Simulation summary

MgSSe4Zn4 [Imm2]; PBEsol; hole mass (harmonic mean over directions): 0.305 m_e
Cd2STe3Zn2 [Cm]; PBE+D3; hole mass (harmonic mean over directions): 0.152 m_e
Al4Se3S [P3m1], +3% biaxial strain in the (0001) plane; PBE+D3(BJ); hole mass (harmonic mean over directions): 0.432 m_e; energy relative to the unstrained cell: 14.58 meV/atom; mean in-plane stress, positive in tension: 3.184 GPa
Al4As3P [Pmm2], +2.25% equibiaxial strain in (001), other strain components zero; r2SCAN+D3(BJ); hole mass (harmonic mean over directions): 0.274 m_e
CsKNb2O6 [P4/mmm]; PBE (remark: doubtful); hole mass (harmonic mean over directions): 1.182 m_e
BrClCs2I4Sn [I4mm], +3% equibiaxial strain in (001), other strain components zero; MS2 (remark: doubtful); hole mass (harmonic mean over directions): 1.028 m_e
CdClHgP [Pmm2], (010)-plane biaxial strain: +1.2%; PBEsol+D3 (remark: doubtful); hole mass (harmonic mean over directions): 0.487 m_e
vanadium oxytrifluoride (VOF3) [P2_1/c], (010)-plane biaxial strain: -0.75%; LDA; hole mass (harmonic mean over directions): 5.927 m_e
MgO2Pd [Pmna]; PBE; hole mass (harmonic mean over directions): 1.940 m_e; shear modulus (Hill average): 35.01 GPa; Young's modulus (Hill average): 96.58 GPa; Poisson's ratio (Hill average): 0.379; longitudinal speed of sound in a polycrystal: 5.748 km/s
Mg2P2Sr [P-3m1], lattice parameters set to SrMg2As2 values; PBE; hole mass (harmonic mean over directions): 0.330 m_e
LaNaO6Zr2 [Amm2]; PBE; hole mass (harmonic mean over directions): 1.485 m_e
Al2O6SnSr [R32]; optB88-vdW (remark: doubtful); hole mass (harmonic mean over directions): 2.290 m_e